Simulation summary

formula & symmetry & case & experimental value & functional & remark & result \\
\hline
tetragonal NSb$_2$Sr$_4$ & I4/mmm & - & - & HSE & doubtful: it includes the strain energy of another functional's geometry & E$_f$ -0.94 eV/atom \\
Ta3Nb2V2N7 & P3m1 & - & - & PET-OMat-S (machine-learned potential) & - & G$_{VRH}$ 210.0 GPa; VRH Young's modulus 516.8 GPa; single-crystal elastic constant C11 600.3 GPa; single-crystal elastic constant C12 171.2 GPa; single-crystal elastic constant C13 149.3 GPa; single-crystal elastic constant C33 748.1 GPa \\
Nb2Mo2AlC3 & P63/mmc & W substituting for Mo, 25% W & - & HSEsol & - & density of states within about 0.4 eV of the Fermi energy 0.353 states/eV per atom \\
Cd8Hg2Te3SSe6 & Pm & - & - & Stillinger-Weber (force field) & - & bulk modulus 49 GPa \\
Sc5Sb4S & I4/mmm & (110) surface, 8.6 Å film & - & r2SCAN+SOC & - & calculated bandgap 0.00 eV \\
orthorhombic GeI$_3$Tl & Pnma & $\mathrm{Pb_{Tl}}$ center, site fraction 1/8 & - & r²SCAN & - & unit-cell parameter a 10.44 Å; b-axis lattice constant 4.460 Å; lattice constant c 16.19 Å; average distance from the dopant site to its 8 nearest neighbors 3.586 Å; atomic volume change ΔΩ/Ω$_0$ 0.386 % \\
hexagonal Al$_3$Mg$_3$Zn & P6$_3$/m & $\mathrm{Ga_{Al}}$ center, site fraction 1/12 & - & r²SCAN & doubtful & density of states within about 0.4 eV of the Fermi energy 0.350 states/eV per atom \\
zinc-blende indium nitride & - & $\mathrm{Zr_{In}}$ center, 12.5% Zr doping & undoped InN (zincblende, F-43m): band gap = 0.61 eV (direct) & mBEEF & - & calculated maximum bandgap in the neighbourhood of the Fermi energy 0.248 eV; calculated energy gap between occupied and unoccupied states 0.000 eV \\
MgCN2 & P63/mmc & (11-20) surface, 4.9 Å film & - & HSEsol & - & ionization potential (IP) 5.75 eV \\
triclinic Au$_2$S$_3$SeSnSr & P1 & - & - & PET-MAD-S 1.6 (machine-learned potential) & - & E$_f$ -0.81 eV/atom \\
hexagonal Os$_2$U & P6$_3$/mmc & (10$\bar{1}$0) slab, 4.7 Å thick & - & r²SCAN & - & density of states within about 0.2 eV of the Fermi energy 1.601 states/eV per atom \\
InTi$_3$ & - & (10$\bar{1}$0) thin film, thickness ≈ 10 Å, Bi substituted for the outermost In & - & GGA-PBEsol & - & net magnetic moment μ 0.15 μB per atom \\
triclinic Cd$_5$Se$_5$TeZn & P1 & $\mathrm{S_{Se}}$ center (site 2 of 5), site fraction 1/10 & - & r²SCAN & - & substitution energy -0.08 eV \\
orthorhombic Au$_2$Co$_3$InNi$_{10}$ & Pmmm & - & - & PET-OMat-S (machine-learned potential) & - & bulk modulus 174 GPa \\
monoclinic CdMgS$_3$Zn & Pm & - & - & vdW-DF3-opt1 & doubtful: it includes the strain energy of another functional's geometry & enthalpy of mixing ΔH$_{mix}$ from the R3m end members CdZn$_2$S$_3$ and CdMg$_2$S$_3$ 5.630 meV/atom \\
orthorhombic BaGe$_2$Ru$_2$ & Fddd & - & - & GGA-PBEsol & - & density of states within about 0.2 eV of the Fermi energy 0.293 states/eV per atom \\
Nb4NiInC2 & P-6m2 & neutral Nb interstitial, 32-atom cell, from the pure elements & - & GGA-PBEsol & - & formation energy E$_f$ 7.55 eV \\
rhombohedral Co$_3$Cu$_3$Pt & R3m & - & - & MACE-MPA-0 (machine-learned potential) & - & lowest optical phonon frequency at Γ (imaginary shown as negative) 43.09 cm⁻¹ \\
rhombohedral CuGaLaNi & R3m & - & - & PET-OMat-S (machine-learned potential) & - & G$_{VRH}$ 25.88 GPa; VRH Young's modulus 69.72 GPa; single-crystal elastic constant C11 136.2 GPa; single-crystal elastic constant C12 62.77 GPa; single-crystal elastic constant C13 52.67 GPa; single-crystal elastic constant C33 91.31 GPa \\
cubic CoCrMnSi & F$\bar{4}$3m & (110) slab, 4.0 Å thick & - & GGA-PBEsol & doubtful & surface energy σ 2.59 J m-2 \\
tetragonal Hf$_8$Si & I4/mmm & - & - & r2SCAN+SOC & - & calculated bandgap 0.00 eV \\
tetragonal diiron boride & - & - & formation enthalpy = -17 kcal/mol (298 K) & PET-OMat-S (machine-learned potential) & - & E$_f$ -0.31 eV/atom \\
monoclinic Lu2O3 & C2/m & (100) surface, 4.5 Å film & - & r²SCAN & - & surface energy σ 1.48 J m-2 \\
monoclinic Nb$_2$PdS$_6$ & C2/m & 2D sheet, 1L & - & optB88-vdW & - & E$_f$ -0.93 eV/atom \\
tetragonal Co$_5$CrGa$_4$ & P4/mmm & (110) slab, 4.0 Å thick & - & HSE & - & net magnetic moment μ 1.04 μB per atom \\
hexagonal titanium monosulfide & P6$_3$/mmc & (11$\bar{2}$0) slab, 11.2 Å thick & - & GGA-PBEsol & - & density of states within about 0.2 eV of the Fermi energy 0.776 states/eV per atom \\
Ag2S3 & Fdd2 & (100) surface, 9.0 Å film & - & HISS & - & calculated bandgap 2.04 eV \\
monoclinic FFeO$_3$Se & P2$_1$/c & neutral $\mathrm{Se_{Fe}}$ center, simulation box of 48 atoms & - & GGA-PBEsol & not the ground state & total spin moment m$_s$ of the cell 34 μ_B; largest local magnetic moment (spin contribution) 3.855 μ_B \\
monoclinic Au$_8$In$_3$La$_3$ & C2/m & neutral $\mathrm{V_{Au}}$ center (6-fold site), simulation box of 28 atoms & - & GGA-PBEsol & - & density of states within about 0.4 eV of the Fermi energy 0.552 states/eV per atom \\
tetragonal AgAl$_7$La$_2$ & P4mm & neutral $\mathrm{V_{Ag}}$ center, simulation box of 40 atoms & - & GGA-PBEsol & - & density of states within about 0.4 eV of the Fermi energy 0.378 states/eV per atom \\
triclinic As$_4$Cs$_4$Cu$_3$Ni & P1 & - & - & HSE & - & density of states within about 0.4 eV of the Fermi energy 0.275 states/eV per atom; electron spin polarization in an energy window around E$_F$ -2.12 %; largest local magnetic moment (spin contribution) 0.932 μ_B \\
Ca5Pd2Ge & Fmmm & - & - & r²SCAN & - & unit-cell parameter a 10.91 Å; b-axis lattice constant 10.91 Å; lattice constant c 14.27 Å \\